Q: What does SG4 give for intermetallic Ba2PtPd (P21/m, no. 11)?
A: The bulk modulus B is 39 GPa.

Q: What does SevenNet-l3i5 (machine-learned potential) give for La2Sc4As2S (Cm)?
A: The bulk modulus B is 62 GPa.

Q: What does PET-OMat-S (machine-learned potential) give for Sr2UNiO6 (Fm-3m)?
A: The bulk modulus B is 117 GPa.

Task: estimate the MACE-MPA-0 (machine-learned potential) result for trirutile Ta2ZnO6.
Answer: bulk modulus B 182 GPa